First-principles data

crystal, space group, case, method, result
SrAl2Si2O8, C2/c, -, DFT (r2SCAN), average vibrational frequency of the strontium atoms 112 cm^-1; average vibrational frequency of the aluminum atoms 494 cm^-1; average vibrational frequency of the silicon atoms 602 cm^-1; average vibrational frequency of the oxygen atoms 508 cm^-1
YAg2O4, C2/c, -, r2SCAN and HSE06, highest polar longitudinal optical phonon frequency 621 cm^-1
AsSeI, P21/c, holes, HSE06 + SOC, Seebeck coefficient S at room temperature and doping concentration 1e+18 cm⁻³ 676 μV K⁻¹; Seebeck coefficient S at room temperature and doping concentration 1e+19 cm⁻³ 477 μV K⁻¹; Seebeck coefficient S at room temperature and doping concentration 1e+20 cm⁻³ 278 μV K⁻¹; Seebeck coefficient S at room temperature and doping concentration 1e+21 cm⁻³ 75 μV K⁻¹
MgNiO2, P4/mmm, 600 K, r2SCAN+U, phonon frequency below which 50% of the heat is carried 96 cm^-1; phonon frequency below which 90% of the heat is carried 333 cm^-1
GdCr3(BO3)4, R32, at 600 K, r2SCAN+U, κ_L along a 4.0 W/(m·K); lattice contribution to the b-axis thermal conductivity 4.0 W/(m·K); phonon thermal conductivity parallel to c 4.2 W/(m·K)
CsNaSe, P4/nmm, valence-band holes, r2SCAN + SOC, Seebeck coefficient S at room temperature and doping concentration 1e+18 cm⁻³ 521 μV K⁻¹; Seebeck coefficient S at room temperature and doping concentration 1e+19 cm⁻³ 325 μV K⁻¹; Seebeck coefficient S at room temperature and doping concentration 1e+20 cm⁻³ 144 μV K⁻¹; Seebeck coefficient S at room temperature and doping concentration 1e+21 cm⁻³ 50 μV K⁻¹
CaMgTe2, R-3m, -, r2SCAN + SOC, Seebeck coefficient at zero doping and T = 900 K -327 μV K⁻¹
CsGaS2-mC16, -, 300 K, r2SCAN+rVV10, κ_L along a 1.2 W/(m·K); lattice contribution to the b-axis thermal conductivity 0.67 W/(m·K); phonon thermal conductivity parallel to c 3.8 W/(m·K)